PBEsol predicts that a substitutional N impurity at the O site in BaIn2O4 (I41/amd) (1 in 16) has a total magnetization of the cell of 0.999 μ_B and a largest atomic spin magnetic moment of 0.521 μ_B.

r²SCAN+D3(BJ) predicts that Ti substituting for W in SrWO4 (C2/c) (1 in 4) has a total magnetization of the cell of 2 μ_B and a largest atomic spin magnetic moment of 0.735 μ_B.